1. amorphous In-Ga-Zn-O (In:Ga:Zn = 1:3:6), Zn atom (bonded to 4 O; 2.86 Å from the defect) at an O vacancy (charge +2; the missing O was bonded to 4 Zn; nearest metals Zn at 2.1 Å, Zn at 2.6 Å, Zn at 2.8 Å, Zn at 2.9 Å and Ga at 3.5 Å): LAK on r2SCAN geometries (remark: such values missed their lab check; a learned potential made the glass) QCC C_Q for Zn-67 36.0 MHz